Calculated properties

rhombohedral V$_2$CS (space group R$\bar{3}$m, rhombohedral), iodine replacing sulfur, substitution level 1/7
functional: r2SCAN+SOC
energy of substitution: 3.30 eV

Sn6GeSi5 (space group Pm), Ga substituting for Si (site 3 of 5), 1 in 10
functional: MACE-MPA-0 (machine-learned potential)
energy of substitution: -0.10 eV

triclinic AgC$_2$N$_2$H$_4$S (space group P$\bar{1}$, triclinic), cadmium replacing silver, substitution level 1/6
functional: r2SCAN-L
remark: doubtful: it includes the strain energy of another functional's geometry
energy of substitution: 0.65 eV

Sc4Rh2CoZn (space group R-3m), Cu substituting for Rh, 1 in 8
functional: DFT-PBEsol
energy of substitution: 1.29 eV

Ni2Si (space group P-62m), As substituting for Si (11-fold site), 1 in 9
functional: PET-OMAD-S (machine-learned potential)
energy of substitution: 1.10 eV

WCr4Ga (space group F-43m), Pb substituting for Ga, 1 in 4
functional: r2SCAN-L
energy of substitution: 2.32 eV

monoclinic HgCN$_2$ (space group P2$_1$/c, monoclinic), bismuth replacing mercury, substitution level 1/8
functional: DFT-HSE06
remark: doubtful: it includes the strain energy of another functional's geometry
energy of substitution: 0.74 eV

tetragonal Ru$_2$Ti$_3$Zr (space group P4/mmm, tetragonal), tungsten replacing titanium (13-fold site), substitution level 1/12
functional: DFT-HSE06
remark: doubtful: it includes the strain energy of another functional's geometry
energy of substitution: 1.01 eV

Mg2SiO4 (space group P-3m1), Mn substituting for Mg (site 1 of 2), 1 in 12
functional: vdW-DF-cx
remark: doubtful: it includes the strain energy of another functional's geometry
energy of substitution: 3.22 eV

orthorhombic Ga$_4$ZnPt$_3$Y$_2$ (space group C222, orthorhombic), copper replacing platinum (4-fold site), substitution level 1/9
functional: DFT-HSE06
energy of substitution: 1.58 eV

WRh3 (space group P63/mmc), Sn substituting for W, 1 in 6
functional: DFT-HSE06
energy of substitution: -0.26 eV

zircon-type LuVO4 (space group I41/amd), Nb substituting for Lu, 1 in 6
functional: r2SCAN+D3(BJ)-ATM
energy of substitution: 4.91 eV

triclinic Zr$_4$Hf$_3$CN$_6$ (space group P1, triclinic), oxygen replacing nitrogen (site 1 of 6), substitution level 1/12
functional: SevenNet-l3i5 (machine-learned potential)
energy of substitution: -1.14 eV

AgAl4 (space group I4/mmm), Pd substituting for Ag, 1 in 5
functional: DFT-r2SCAN
energy of substitution: -1.68 eV

orthorhombic GaIrY (space group Pnma, orthorhombic), titanium replacing yttrium, substitution level 1/8
functional: DFT-r2SCAN
energy of substitution: 1.02 eV

L12 Pt3Ag (space group Pm-3m), Mg substituting for Pt, 1 in 24
functional: r2SCAN-L
remark: doubtful: it includes the strain energy of another functional's geometry
energy of substitution: -1.66 eV

rhombohedral TlAgNa$_2$F$_6$ (space group R3, rhombohedral), tin replacing thallium, substitution level 1/4
functional: r2SCAN+rVV10
energy of substitution: -2.58 eV

rhombohedral ZrScN$_2$ (space group R$\bar{3}$m, rhombohedral), oxygen replacing nitrogen, substitution level 1/14
functional: r2SCAN+D3(BJ)-ATM
energy of substitution: -1.83 eV

BaPtCu (space group P-6m2), Au substituting for Pt, 1 in 8
functional: DFT-r2SCAN
energy of substitution: 0.07 eV

trigonal Sn$_3$PtIr$_2$La$_3$ (space group P31m, trigonal), bismuth replacing tin, substitution level 1/9
functional: PET-MAD-S 1.6 (machine-learned potential)
energy of substitution: 0.38 eV

trigonal Al$_3$Cu$_2$ (space group P$\bar{3}$m1, trigonal), sodium replacing aluminum (11-fold site), substitution level 1/27
functional: PET-MAD-S 1.6 (machine-learned potential)
energy of substitution: 1.13 eV

orthorhombic Sn$_4$Cu$_3$MgCa$_2$ (space group C222, orthorhombic), hafnium replacing calcium, substitution level 1/6
functional: DFT (LDA)
remark: doubtful: it includes the strain energy of another functional's geometry
energy of substitution: 1.97 eV

Ti2In (space group I4/mmm), Zn substituting for In, 1 in 9
functional: DFT-r2SCAN
energy of substitution: 0.24 eV

ikunolite (Bi$_4$S$_3$) (space group R$\bar{3}$m, rhombohedral), selenium replacing sulfur (6-fold site), substitution level 1/12
functional: HSE06+D3(BJ)
remark: doubtful: it includes the strain energy of another functional's geometry
energy of substitution: 0.20 eV

trigonal BiPd$_2$Te$_3$ (space group P$\bar{3}$m1, trigonal), selenium replacing tellurium, substitution level 1/18
functional: AM05
remark: doubtful: it includes the strain energy of another functional's geometry
energy of substitution: 0.10 eV

cubic SnCu$_4$Ag (space group F$\bar{4}$3m, cubic), aluminum replacing tin, substitution level 1/4
functional: MS-B86bl
remark: doubtful: it includes the strain energy of another functional's geometry
energy of substitution: -0.27 eV

tetragonal Be$_4$NaAs$_3$ (space group P4/mmm, tetragonal), lithium replacing sodium, substitution level 1/8
functional: DFT-r2SCAN
energy of substitution: 0.44 eV

tetragonal W$_3$Ta$_2$Ti (space group P4/mmm, tetragonal), molybdenum replacing tantalum, substitution level 1/8
functional: r2SCAN+SOC
energy of substitution: -0.10 eV

monoclinic CsTlIn2I4 (space group P2/m, no. 10), K at the Cs position (KCs), 1 in every 4 substituted
functional: DFT-PBEsol
energy of substitution: 0.03 eV

cubic Sc$_2$O$_3$, bromine replacing oxygen, substitution level 1/24
functional: DFT-HSE06
energy of substitution: 6.78 eV

tetragonal Ge$_3$N$_4$ (space group I4$_1$/amd, tetragonal), niobium replacing germanium (4-fold site), substitution level 1/12
functional: DFT (LDA)
remark: doubtful: it includes the strain energy of another functional's geometry
energy of substitution: -0.80 eV

rhombohedral BiTaLi$_2$O$_6$ (space group R3, rhombohedral), tungsten replacing tantalum, substitution level 1/4
functional: DFT-HSE06
remark: doubtful: it includes the strain energy of another functional's geometry
energy of substitution: 2.85 eV